InN in P63mc, Sb on In's site at the inversion domain boundary of the type IDB* on (10-10), charge 0 by r²SCAN → Q_Bader(Sb), site nearest the fault plane 2.21 e, dNN(Sb), site closest to fault plane 2.033 angstrom, Q_Bader(Sb), far from the fault 2.23 e, dNN(Sb) far from the fault 2.034 angstrom, relaxation volume far from the fault 4.8 Å3
zinc-blende GaSb in F-43m, vacancy of Sb, charge +1, atom: Sb with 4 Ga at 2.61 to 2.69 Å, 4.4 Å from the defect by r²SCAN → ground-state Bader charge of Sb -0.31 e, Sb Bader charge variation ΔQ with respect to the perfect lattice 0.00 e
amorphous Ta50Si20N30 with one Ta atom replaced by Sb, averaged over the different sites by r²SCAN (remark: a learned potential made the glass) → electrons lost by Sb according to Bader charge analysis 0.13 e, volume assigned to antimony by Bader partitioning of the charge density 20.0 Å3, magnetic moment on Sb 0 μ_B, shortest Sb–X distance (X = any atom) 2.34 angstrom
hydroxylated α-Al2O3(0001) (15.3 bridging OH/nm²), Sb atom (in Cl2Sb; bonded to 2 Cl, and to O of the surface) of the adsorbed product of the step O-H* + SbCl3 → O-SbCl2* + HCl, at a coverage of 0.73/nm² by r²SCAN on r²SCAN+rVV10 geometries (remark: the product may have lower forms; less sure, as electrons probably drifted into a level that the hole pulls down) → Q_Bader of Sb (final state, incl. core-hole charge) 2.03 e, Bader electrons gained by the adsorbate upon core-hole creation (overestimates the charge transfer) 0.35
WSi2 in I4/mmm, tetragonal, antimony replacing silicon (Sb(Si)) by r²SCAN → QTAIM atomic charge q(Sb) -0.04 e, magnetic moment on the Sb atom 0 μ_B, Ω_rel 9.5 Å3, minimum Sb-W distance 2.65 angstrom, minimum Sb-Si distance 2.69 angstrom
single interstitial Sb atom in a-W50Si20N30, largest-void insertion with ionic relaxation, mean of the per-site values by r²SCAN (remark: a learned potential made the glass) → q_Bader(Sb) at the lowest-barrier saddle point -0.15 e, atoms-in-molecules (AIM) volume of Sb at the saddle of the easiest diffusion jump 21.8 Å3, magnetic moment of Sb at the saddle point of the jump with the lowest migration barrier 0 μ_B, dNN(Sb) at the saddle point of the lowest-barrier hop 2.65 angstrom
Au in Fm-3m, cubic, antimony diffusing by the vacancy mechanism, on the Au sublattice, in a pair with one Au vacancy by r²SCAN → net atomic charge of Sb from Bader analysis, lowest-energy state 0.66 e, m_Sb, lowest-energy state 0 μ_B, relaxation volume Ω_rel of the lowest-energy state -0.4 Å3, nearest antimony-gold separation in the lowest-energy state 2.86 angstrom
single interstitial Sb atom in a-Cu50Ta50, largest-void insertion with ionic relaxation, mean of the per-site values by r²SCAN (remark: a learned potential made the glass) → q_Bader(Sb) at the lowest-barrier saddle point -0.41 e, atoms-in-molecules (AIM) volume of Sb at the saddle of the easiest diffusion jump 20.0 Å3, magnetic moment of Sb at the saddle point of the jump with the lowest migration barrier 0 μ_B, dNN(Sb) at the saddle point of the lowest-barrier hop 2.44 angstrom